Calculated properties

We ran PBEsol on HSE06 geometries on a gold–fluorine defect pair (Au$_{Si}$–F$_{i}$) in diamond cubic elemental silicon (charge +1, spin 1/2, about Cs symmetry, nucleus: Si with 4 Si at 2.34 to 2.37 Å, 5.6 Å from the atom with the most spin) and found that its net spin on the atom (in its Voronoi cell) is 0.009 electrons.
When the Pt solute–vacancy exchange jump into a neighboring Cu site of Cu (copper) [#225] (2.53 Å jump with fractional vector 0, 0.5, 0.5) is calculated with r²SCAN + a wind-force scattering model (remark: this method missed its lab check), the electron-wind coefficient K, the wind's effective charge times the resistivity (negative if pushed along the electron flow) (current along the jump) is -216 μΩ cm.
We ran rev-vdW-DF2 on an ordered monolayer of the carboxylic acid C11H5F17O2 (R-COOH → RCOO* + ½ H2, R = 1H,1H,2H,2H-perfluorodecyl) on W(110) (clean surface) (2.83 molecules per nm², 1 per cell) (remark: this kind of calculation missed its lab check) and found that its monolayer thickness (from the uncoated surface's top atom to the molecules', not counting H) is 12.9 Å.
When the gas-phase ion-pair formation e⁻ + InMeF2 → InMeF⁺ + F⁻ + e⁻ is calculated with PBE0-D3(BJ)//ωB97X-D3(BJ) (remark: not checked against measurements), the thermochemical threshold energy at 0 K is 8.57 eV.
When hexagonal ZnO (P63mc) with Sb substituting for 6.25% of the Zn atoms (2.6×10²¹ cm⁻³) (periodic array of neutral dopants, at the undoped r2SCAN lattice, site symmetry 1, no spin-orbit coupling) is calculated with TASK on r²SCAN geometries (remark: not checked against measurements; another form is close in energy, and other methods may prefer it; its carriers are neither clearly free nor bound), the shift of the valence band edge on doping (aligned at the host's cores) is -0.011 eV, the spectral weight kept by the valence band edge is 72 % and the share of the valence band edge on Sb is 1.3 %.
We ran rev-vdW-DF2 on HCl(a) → Cl(a) + H(a) on the Si-terminated (111) face of the C54 polymorph of TiSi$_{2}$ and found that its Cl-H distance in the transition state (breaking bond) is 1.44 Å, its magnitude of the transition state's imaginary frequency (rigid slab) is 84 cm-1, its net Bader charge on the adsorbate in the transition state is -0.26 e and its zero-point correction to the forward barrier is -0.05 eV.
We ran transition-state theory on PBE0-D3(BJ) on the gas-phase reaction WCp2H2 + HF → WCpH2F + CpH (remark: not checked against measurements; the barrier from the reactants' complex may be much higher) and found that its log10 of the rate per molecule in s⁻¹ under 100 Pa of the co-reactant (200 °C) is -13.1, its log10 of the rate per molecule in s⁻¹ under 100 Pa of the co-reactant (300 °C) is -10.2 and its log10 of the rate per molecule in s⁻¹ under 100 Pa of the co-reactant (400 °C) is -8.3.
We ran r2SCAN on diffusion of interstitial boron in fcc gold (path: the lowest for long-range travel) (remark: the same calculation in PBEsol missed its lab check) and found that its migration volume (positive if pressure raises the barrier) is 3.2 Å³, its slope of the migration barrier with tensile biaxial strain in the (111) plane (minimum over orientations) is -142 meV/%, its slope of the migration barrier with tensile biaxial strain in the (111) plane (maximum over orientations) is 26 meV/% and its slope of the migration barrier with tensile strain under uniaxial stress along [100] is -2 meV/%.
We ran a collision-limit estimate on ωB97M-V//PBE0-D3(BJ) on the gas-phase reaction IrCl(cod) → Ir(cod) + Cl (cod: 1,5-cyclooctadiene) (remark: not checked against measurements) and found that its log10 of an upper bound on the high-pressure rate constant in s⁻¹ (200 °C) is -32.9, its log10 of an upper bound on the high-pressure rate constant in s⁻¹ (300 °C) is -24.1 and its log10 of an upper bound on the high-pressure rate constant in s⁻¹ (400 °C) is -18.0.
When a Zn atom (neighbours O at 1.96, 1.99, 2.01 and 2.38 Å; H at 1.66 Å; nearest metal Ga at 2.94 Å; 1.66 Å from the defect) at an O vacancy holding one H (charge -1; as H on metal; the missing O was bonded to 2 In and 2 Zn; nearest metals Zn at 2.0 Å, In at 2.3 Å, In at 2.4 Å, Ga at 2.5 Å and Zn at 2.6 Å) in a-In–Ga–Zn–O with cation ratio In:Ga:Zn = 3:1:1 is calculated with r²SCAN ΔSCF (remark: not checked against measurements; a learned potential made the glass; it may ionize in a larger cell; metals trap two of the electrons, and in HSE06 such forms are almost never as stable as charge +1; without the cell's charged background, about 0.2 eV higher per unit of positive charge), the core-level Zn 2p binding-energy shift (relative to its element's mean in the defect-free film) is -0.04 eV.
When a vacancy–hydrogen defect pair (V$_{Ga}$–H$_{i}$) in α-gallium mononitride (in its lowest form at each charge) is calculated with DD-r²SCAN (remark: not checked against measurements), the relaxation volume (charge -1, Fermi level at the valence band top) is 2.2 Å³, the relaxation volume (charge -1, Fermi level at the conduction band bottom) is -3.9 Å³, the slope of the formation energy with tensile biaxial strain in the (001) plane (charge -1, Fermi level at the valence band top) is -2 meV/%, the slope of the formation energy with tensile strain under uniaxial stress along [100] (charge -1, Fermi level at the valence band top, minimum over orientations) is -4 meV/% and the slope of the formation energy with tensile strain under uniaxial stress along [100] (charge -1, Fermi level at the valence band top, maximum over orientations) is 5 meV/%.
We ran HSE06 on aluminum–scandium co-doped tetragonal Hf$_{0.5}$Zr$_{0.5}$O$_{2}$ (P42/nmc), on 3.12% and 3.12% of cation sites respectively, with 1.56% of O sites vacant as compensation (stress-free, one quasi-random Hf15Zr15AlScO63 cell) (remark: the same calculation in r2SCAN+rVV10 missed its lab check; the tetragonal cell is distorted, and is tetragonal only on average) and found that its mean static permittivity (at fixed strain) is 31.6, its lowest principal static permittivity (at fixed strain) is 19.8, its middle principal static permittivity (at fixed strain) is 35.2 and its highest principal static permittivity (at fixed strain) is 39.8.